We ran r2SCAN on trigonal ScCuO in No. 147 and found that its density ρ is 5.28 g/cc, its signed distance to the hull of all other phases (positive above) is 141 meV/atom, its E_coh per atom is 5.69 eV per atom and its total DOS at the Fermi energy is 0.23 per eV per atom.
We ran r²SCAN+rVV10 on AgAu5Se3 in C2/c and found that its density ρ is 11.58 g/cc, its signed distance to the hull of all other phases (positive above) is 57 meV/atom, its E_coh per atom is 3.40 eV per atom and its total DOS at the Fermi energy is 0.05 per eV per atom.
We ran r2SCAN on tetragonal MoTiZn₂N₄ in No. 139 and found that its density ρ is 7.03 g/cc, its signed distance to the hull of all other phases (positive above) is 325 meV/atom, its E_coh per atom is 4.51 eV per atom and its total DOS at the Fermi energy is 0.28 per eV per atom.
When monoclinic MgZrB₂O₆ in No. 15 is calculated with r2SCAN, the density ρ is 4.31 g/cc, the signed distance to the hull of all other phases (positive above) is 35 meV/atom and the E_coh per atom is 6.70 eV per atom.
We ran r2SCAN on Th5Fe4OsC5H5 in P42/m and found that its density ρ is 10.25 g/cc, its signed distance to the hull of all other phases (positive above) is 71 meV/atom, its E_coh per atom is 5.65 eV per atom and its total DOS at the Fermi energy is 0.30 per eV per atom.
We ran r²SCAN+U on MgCr(O2)(PO4) in C2/m and found that its density ρ is 3.48 g/cc and its signed distance to the hull of all other phases (positive above) is 155 meV/atom.
We ran r2SCAN on monoclinic Si₃B₂₂C₄ in No. 8 and found that its density ρ is 2.64 g/cc, its signed distance to the hull of all other phases (positive above) is 75 meV/atom and its E_coh per atom is 6.26 eV per atom.
We ran r2SCAN on tetragonal IrNiMnScY in No. 129 and found that its density ρ is 7.94 g/cc, its signed distance to the hull of all other phases (positive above) is 67 meV/atom, its E_coh per atom is 5.19 eV per atom and its total DOS at the Fermi energy is 0.82 per eV per atom.
We ran r2SCAN on trigonal indium tellurate (In₂TeO₆) in No. 150 (treated as non-magnetic) and found that its density ρ is 6.76 g/cc and its E_coh per atom is 4.26 eV per atom.
When Dy2PdGeO6 in P21/m is calculated with r2SCAN, the density ρ is 7.63 g/cc and the signed distance to the hull of all other phases (positive above) is 120 meV/atom.
When orthorhombic Sc₃O₄ in No. 63 is calculated with r2SCAN, the density ρ is 4.26 g/cc, the signed distance to the hull of all other phases (positive above) is 54 meV/atom, the E_coh per atom is 6.97 eV per atom and the total DOS at the Fermi energy is 0.20 per eV per atom.
We ran r2SCAN on orthorhombic Pd₂Fe in No. 62 and found that its density ρ is 10.43 g/cc, its signed distance to the hull of all other phases (positive above) is -6 meV/atom, its E_coh per atom is 4.45 eV per atom and its total DOS at the Fermi energy is 0.60 per eV per atom.
We ran r2SCAN on monoclinic K₄BN₂Cl in No. 14 and found that its density ρ is 2.02 g/cc, its signed distance to the hull of all other phases (positive above) is 48 meV/atom and its E_coh per atom is 3.49 eV per atom.
When Mo3GaC2 in Pmc21 is calculated with r2SCAN, the density ρ is 8.44 g/cc, the signed distance to the hull of all other phases (positive above) is 122 meV/atom, the E_coh per atom is 5.87 eV per atom and the total DOS at the Fermi energy is 0.39 per eV per atom.
We ran r2SCAN on monoclinic NbTaZr₄N₆ in No. 6 and found that its density ρ is 8.66 g/cc, its signed distance to the hull of all other phases (positive above) is 65 meV/atom, its E_coh per atom is 7.18 eV per atom and its total DOS at the Fermi energy is 0.06 per eV per atom.
When orthorhombic RuMoHf in No. 65 is calculated with r2SCAN, the density ρ is 12.65 g/cc, the signed distance to the hull of all other phases (positive above) is 19 meV/atom, the E_coh per atom is 6.65 eV per atom and the total DOS at the Fermi energy is 0.32 per eV per atom.
We ran r²SCAN+rVV10 on Ag3Ga2P3 in P63 and found that its density ρ is 5.90 g/cc, its signed distance to the hull of all other phases (positive above) is 238 meV/atom, its E_coh per atom is 3.30 eV per atom and its total DOS at the Fermi energy is 0.29 per eV per atom.
When Nb3NiS6 (P6322) is measured, the density is 5.15 g/cm³ (X-ray). We ran r2SCAN on hexagonal Nb₃NiS₆ in No. 182 and found that its density ρ is 5.04 g/cc, its signed distance to the hull of all other phases (positive above) is -9 meV/atom, its E_coh per atom is 5.36 eV per atom and its total DOS at the Fermi energy is 0.30 per eV per atom.
When hexagonal CuCo₂Ge₃ in No. 193 is calculated with r2SCAN, the density ρ is 7.88 g/cc, the signed distance to the hull of all other phases (positive above) is 92 meV/atom, the E_coh per atom is 4.14 eV per atom and the total DOS at the Fermi energy is 0.55 per eV per atom.
We ran r2SCAN on hexagonal Co₃HfB₂ in No. 191 and found that its density ρ is 10.41 g/cc, its E_coh per atom is 5.98 eV per atom and its total DOS at the Fermi energy is 0.327 per eV per atom.
We ran r²SCAN+rVV10 on monoclinic In₅ScS₄ in No. 6 and found that its density ρ is 4.90 g/cc, its signed distance to the hull of all other phases (positive above) is 41 meV/atom, its E_coh per atom is 3.84 eV per atom and its total DOS at the Fermi energy is 0.11 per eV per atom.
We ran r²SCAN+U on tetragonal OsCrSr₂O₆ in No. 126 and found that its density ρ is 7.15 g/cc and its signed distance to the hull of all other phases (positive above) is 7 meV/atom.
When monoclinic MnSr₂OS₃ in No. 4 is calculated with r2SCAN, the density ρ is 3.72 g/cc, the signed distance to the hull of all other phases (positive above) is 69 meV/atom and the E_coh per atom is 4.65 eV per atom.
When ScS2 in P2/c is calculated with r2SCAN, the density ρ is 2.72 g/cc, the signed distance to the hull of all other phases (positive above) is 28 meV/atom and the E_coh per atom is 5.11 eV per atom.
We ran r2SCAN on rhombohedral Th₂ScN₃Se in No. 160 and found that its density ρ is 8.34 g/cc, its signed distance to the hull of all other phases (positive above) is 309 meV/atom and its E_coh per atom is 6.57 eV per atom.
We ran r²SCAN+rVV10 on triclinic Au₃SbSe₄ in No. 2 and found that its density ρ is 9.03 g/cc, its signed distance to the hull of all other phases (positive above) is 60 meV/atom, its E_coh per atom is 3.22 eV per atom and its total DOS at the Fermi energy is 0.07 per eV per atom.
We ran r²SCAN+rVV10 on orthorhombic Ta₂AuCuSe₅ in No. 63 and found that its density ρ is 8.09 g/cc, its signed distance to the hull of all other phases (positive above) is 223 meV/atom, its E_coh per atom is 4.72 eV per atom and its total DOS at the Fermi energy is 0.33 per eV per atom.
We ran r²SCAN+rVV10 on orthorhombic Au₃V₂P₃ in No. 59 and found that its density ρ is 10.75 g/cc, its signed distance to the hull of all other phases (positive above) is 72 meV/atom, its E_coh per atom is 4.42 eV per atom and its total DOS at the Fermi energy is 0.32 per eV per atom.
We ran r2SCAN on tetragonal Zr₂₁S₈ in No. 87 and found that its density ρ is 6.25 g/cc, its E_coh per atom is 5.91 eV per atom and its total DOS at the Fermi energy is 0.739 per eV per atom.
We ran r²SCAN+rVV10 on TaPd2Se4 in P21/m and found that its density ρ is 8.58 g/cc, its signed distance to the hull of all other phases (positive above) is 138 meV/atom, its E_coh per atom is 4.53 eV per atom and its total DOS at the Fermi energy is 0.55 per eV per atom.
When tetragonal Ga₄CoV₅ in No. 83 is calculated with r2SCAN, the density ρ is 7.25 g/cc, the signed distance to the hull of all other phases (positive above) is 79 meV/atom, the E_coh per atom is 4.17 eV per atom and the total DOS at the Fermi energy is 0.61 per eV per atom.
When orthorhombic CoMn₃P₃ in No. 62 is calculated with r²SCAN+rVV10, the density ρ is 5.85 g/cc, the signed distance to the hull of all other phases (positive above) is 66 meV/atom, the E_coh per atom is 4.28 eV per atom and the total DOS at the Fermi energy is 0.39 per eV per atom.